Computed values

r²SCAN+rVV10 predicts that Mn replacing Sb (Mn_Sb) in rhombohedral Sb2Te3 (#166) has a minimum Mn–Te interatomic distance in charge state -1 of 2.88 Å and a displacement of Mn from the lattice site in charge state -1 of 0.14 Å.